Calculated properties

crystal; space group; case; theory; result
BiPS4; Ibca; Cl on S's site, site 16f at 0.1 0.11 0.5; r2SCAN+rVV10 with HSE06 band edges; "(1+/1−) thermodynamic transition level above the valence band edge 1.99 eV; (1+/1−) thermodynamic transition level below the conduction band edge 0.29 eV"
intermetallic V₃Cr₃Ga₂(112̄0) surface; No. 155; terminated by 2 Ga, with 2 V beneath; r2SCAN; workfunction 4.65 eV